Calculated properties

formula & space group & system & theory & remark & surface energy [J m⁻²] \\
\hline
Zr4N5 & I4/m & (100) surface, 14.4 Å film & HSE06 & doubtful: it includes the strain energy of another functional's geometry & 1.39 \\
(010) monoclinic CaWO4 surface & P2/c & 17.3-Å-thick slab & rev-vdW-DF2 & doubtful: it includes the strain energy of another functional's geometry & 0.56 \\
(110) cubic HfTiFeIr surface & F-43m & 8.8-Å-thick slab & MACE-MPA-0 (machine-learned potential) & - & 1.82 \\
Ba2YMoO6 & Fm-3m & (110) surface, 5.9 Å film & HSE06 & doubtful: it includes the strain energy of another functional's geometry & 1.14 \\